Task: estimate the SevenNet-l3i5+D3(BJ) (machine-learned potential) result for scandium oxychloride in Pmmn, #59.
Answer: V/N 18.7 Å³ per atom

Task: estimate the DFT (r2SCAN) result for Ba6In4O10SeTe in I4/mmm, #139.
Answer: V/N 19.4 Å³ per atom

Task: estimate the DFT (r2SCAN) result for GaIrO4 in I41md, #109.
Answer: V/N 10.3 Å³ per atom

Q: What does DFT (PBEsol) give for Ga3InV in R-3m, #166?
A: The V/N is 20.1 Å³ per atom.